First-principles data

With HSEsol, we obtain for orthorhombic Mn-Co compound MnCo (space group Pmma, orthorhombic) (ε_biax = +1% in the (001) plane) a calculated band gap of 0.00 eV.